Simulation summary

* GaNbF6 in Fm-3m: N12 hole effective mass (harmonic mean over directions) 1.079 m0
* CsMgAgSe2 in Cmme: N12 static dielectric constant ε_0 10.3
* ZrCoNiSi₂ in I4̄m2, No. 119, ε_[001] = +1%, uniaxial: OFR2 electronic DOS in a window of about ±0.2 eV centered on the Fermi energy 0.522 states/eV per atom, spin polarization P close to the Fermi level 12.91 %, largest on-site spin moment 0.621 μB, total energy per atom referenced to zero strain 0.875 meV atom⁻¹, axial stress under uniaxial loading (tensile positive) 2.170 GPa
* TiRh₄Zn₂Al in P4/mmm, No. 123: DFT-PBEsol electronic DOS in a window of about ±0.2 eV centered on the Fermi energy 0.219 states/eV per atom, isotropic shear modulus μ (Hill approximation) 97.43 GPa, Hill Young's modulus E_H 253.6 GPa, elastic stiffness coefficient c11 350.4 GPa, elastic stiffness coefficient c12 121.4 GPa, elastic stiffness coefficient c13 165.8 GPa
* Ba2HfSe4 in I4/mmm: DFT-r2SCAN computed electronic band gap 0.84 eV
* ScIn2AlN4 in C2/m: MS0 computed minimum vertical band gap 2.246 eV
* Sn₃VS₇Te in P3m1, No. 156, at the lattice parameters of Sn₃ZrS₇Te: r2SCAN+D3(BJ) electronic DOS in a window of about ±0.4 eV centered on the Fermi energy 0.191 states/eV per atom, spin polarization P close to the Fermi level 67.76 %, largest on-site spin moment 1.537 μB
* HgPtCl₆ in C2/m, No. 12: TASK hole effective mass (harmonic mean over directions) 1.901 m0
* AgPd in I4₁/amd, No. 141: DFT (LDA) (remark: doubtful) average Fermi velocity 4.663 10⁵ m/s
* chalcopyrite CuGaTe2 in I-42d, +3% uniaxial strain along [110]: DFT-HSE06 computed minimum vertical band gap 1.249 eV, total energy per atom referenced to zero strain 5.227 meV atom⁻¹, axial stress under uniaxial loading (tensile positive) 1.991 GPa; vs measured: unstrained CuGaTe2 (chalcopyrite, I-42d): band gap 1.24 eV (direct)
* rock-salt PbSe, biaxial ε_∥ = +2.4%, (110) plane: DFT-PBEsol total energy per atom referenced to zero strain 9.594 meV atom⁻¹, average in-plane normal stress (+ tensile, − compressive) 2.202 GPa
* Nb2Mn in I4/mmm: PET-OMat-S (machine-learned potential) elastic stiffness coefficient c44 58.52 GPa, ν_VRH 0.348, longitudinal sound velocity v_l (polycrystalline) 5.632 km s⁻¹, polycrystalline transverse sound velocity 2.722 km s⁻¹, elastic Debye temperature θ_D 362.4 K
* MgRu2B2 in P4/mbm: DFT (LDA) volume per atom 10.3 Å³ per atom
* Pb₆S₅Se in C2/m, No. 12: DFT-HSE06 frequency of the lowest Γ-point optical mode (negative values denote imaginary frequencies) 15.38 1/cm
* MgCu₄Al in F4̄3m, No. 216: DFT-HSE06 formation enthalpy -0.13 eV atom⁻¹
* KNa2PO3S in Cm, -1% biaxial strain in the (001) plane: r2SCAN+D3(BJ) average ε_∞ 2.657, long-wavelength index of refraction (isotropic average) 1.630